First-principles data

- lanthanum yttrium aluminum carbide (LaY₂AlC) [P2/m], Zr substituting for La (ZrLa), 1 of 6 replaced: DFT (r2SCAN) lattice constant a 4.907 Å, lattice constant b 4.906 Å, lattice constant c 5.085 Å, mean distance from the doped site to its 2 nearest neighbours 2.284 Å, change in volume per atom -2.664 %
- Au₅Ag₆Ga intermetallic [Immm]: DFT (r2SCAN) lattice constant a 4.031 Å, lattice constant b 8.470 Å, lattice constant c 12.13 Å, density 13.65 g/cm³, mean distance to the nearest neighbour 2.839 Å, shortest distance between two atoms 2.769 Å
- TiCo₂Al₂ intermetallic [I4/mmm]: DFT (r2SCAN) lattice constant a 2.838 Å, lattice constant c 16.58 Å
- In2Si2O7 [Fd-3m], Cd substituting for In, 1 in 8: DFT (r2SCAN) lattice constant a 9.449 Å, mean distance from the doped site to its 2 nearest neighbours 2.118 Å, change in volume per atom 0.558 %
- lithium copper gallium selenide (LiCuGa₂Se₄) [I4̄2m], Si substituting for Ga (SiGa), 1 of 10 replaced: DFT (r2SCAN) lattice constant a 5.576 Å, lattice constant c 11.54 Å, mean distance from the doped site to its 4 nearest neighbours 2.353 Å, change in volume per atom 0.537 %
- Ge₃Sn₂SiN₈ [Pm], Bi substituting for Sn (BiSn) (site 1 of 2), 1 of 4 replaced: DFT (r2SCAN) lattice constant a 8.225 Å, lattice constant b 3.171 Å, lattice constant c 8.227 Å, mean distance from the doped site to its 4 nearest neighbours 2.148 Å, change in volume per atom 1.658 %
- Li₂NiIn intermetallic [F4̄3m], Co substituting for Ni (CoNi), with 12.5% cobalt: DFT (r2SCAN) lattice constant a 6.173 Å, mean distance from the doped site to its 8 nearest neighbours 2.694 Å, change in volume per atom 0.858 %
- Sc₄RhPd₂In intermetallic [R3̄m]: DFT (r2SCAN) lattice constant a 4.731 Å, lattice constant c 23.11 Å
- NbIrCuAl [F-43m], In substituting for Al, 1 in 8: DFT (r2SCAN) lattice constant a 6.185 Å, mean distance from the doped site to its 8 nearest neighbours 2.763 Å, change in volume per atom 1.206 %
- tungsten rhodium boride (W₃RhB₃) [Cmcm]: DFT (r2SCAN) lattice constant a 3.194 Å, lattice constant b 8.636 Å, lattice constant c 11.08 Å
- barium titanium oxide (Ba₃Ti₄O₉) [R3̄m], Na substituting for Ba (NaBa) (12-fold site), 1 of 6 replaced: DFT (r2SCAN) lattice constant a 5.610 Å, lattice constant c 22.92 Å, mean distance from the doped site to its 12 nearest neighbours 2.937 Å, change in volume per atom -1.467 %
- tantalum copper germanide (Ta₅Cu₄Ge₄) [I4/m]: DFT (r2SCAN) lattice constant a 10.25 Å, lattice constant c 3.666 Å, density 12.50 g/cm³, mean distance to the nearest neighbour 2.473 Å, shortest distance between two atoms 2.373 Å